First-principles data

compound & method & remark & activation barrier from the adsorbed reactant [eV] \\
\hline
decomposition of chemisorbed or physisorbed CH$_{3}$C(CH$_{3}$)NCCHN to surface-bound CH$_{3}$C(CH$_{2}$)NCCHN and H on Co/Si-terminated CoSi(100) & rev-vdW-DF2 & this method missed its lab check & 0.58 \\